Simulation summary

Formula  Space group  Theory  Remark  Maximum zone-center phonon frequency (no LO-TO splitting) [1/cm]
trigonal TiGe3C4  #156  GFN1-xTB (tight binding)  without LO-TO splitting  739